{"formula": "BaY2Si2S8", "sg": "#9", "xc": "r²SCAN + spin-orbit coupling", "spin-orbit-induced spin splitting in the valence band [meV]": 4, "energy separation of the spin-split conduction bands [meV]": 14}
{"formula": "I2BrCl", "sg": "Cmc21", "xc": "r²SCAN + spin-orbit coupling", "spin-orbit-induced spin splitting in the valence band [meV]": 140, "energy separation of the spin-split conduction bands [meV]": 61}
{"formula": "Ba3B6O11(OH)2", "sg": "#7", "xc": "r²SCAN + spin-orbit coupling", "spin-orbit-induced spin splitting in the valence band [meV]": 0.00, "energy separation of the spin-split conduction bands [meV]": 0.00}
{"formula": "rubidium lead bromide (RbPbBr3)", "sg": "#62", "xc": "r²SCAN + spin-orbit coupling", "spin-orbit-induced spin splitting in the valence band [meV]": 0.00, "spin-splitting coefficient α_VB [eV Å]": 0.00, "energy separation of the spin-split conduction bands [meV]": 0.00, "linear spin-splitting coefficient of the conduction band [eV Å]": 0.00}
{"formula": "Ra3SrSe4", "sg": "#65", "xc": "r²SCAN + spin-orbit coupling", "spin-orbit-induced spin splitting in the valence band [meV]": 0.00, "spin-splitting coefficient α_VB [eV Å]": 0.00, "energy separation of the spin-split conduction bands [meV]": 0.00, "linear spin-splitting coefficient of the conduction band [eV Å]": 0.00}
{"formula": "CsLiLa2O4", "sg": "#63", "xc": "r²SCAN + spin-orbit coupling", "spin-orbit-induced spin splitting in the valence band [meV]": 0.00, "spin-splitting coefficient α_VB [eV Å]": 0.00, "energy separation of the spin-split conduction bands [meV]": 0.00, "linear spin-splitting coefficient of the conduction band [eV Å]": 0.00}
{"formula": "C10H13N3O3", "sg": "P21", "xc": "r²SCAN + spin-orbit coupling", "spin-orbit-induced spin splitting in the valence band [meV]": 0.00, "energy separation of the spin-split conduction bands [meV]": 0.00}
{"formula": "CaSn2Te3", "sg": "#71", "xc": "r²SCAN + spin-orbit coupling", "spin-orbit-induced spin splitting in the valence band [meV]": 0.00, "spin-splitting coefficient α_VB [eV Å]": 0.00, "energy separation of the spin-split conduction bands [meV]": 0.00, "linear spin-splitting coefficient of the conduction band [eV Å]": 0.00}